Mg2ScWO6 (R3, No. 146) | DFT (PBEsol) | electronic DOS in a window of about ±0.4 eV centered on the Fermi energy 0.537 states/eV per atom
Ta2Nb3VC3 (P3m1), neutral Nb-on-Ta antisite (site 2 of 2), 36-atom cell | M06-SX | electronic DOS in a window of about ±0.4 eV centered on the Fermi energy 0.222 states/eV per atom